hydroxylated α-cristobalite SiO2(101) (single silanols, 4.9 OH/nm²), reaction Y-O-H* + SiCl4 → Y-O-SiCl3* + HCl (next cycle's ligand exchange; following O-H* + YCp3 → O-Y(C5H5)2* + CpH and then O-Y(C5H5)2* + H2O → O-Y(C5H5)(OH)* + CpH and then O-Y(C5H5)(OH)* + H2O → O-Y(OH)2* + CpH; the grafted Y is bonded to three O and one OH of the surface), 1.63 nm² cell; transition-state theory on rev-vdW-DF2//r2SCAN+rVV10 (remark: r2SCAN+rVV10 missed its lab check on barriers; a barrierless path may exist; a higher saddle may lie on the way; a surface group had already gained or lost an atom, unlike in the equation; the starting fragment isn't quite the equation's); base-10 logarithm of the forward reaction rate constant (s⁻¹) from the adsorbed complex at 400 °C: 8.9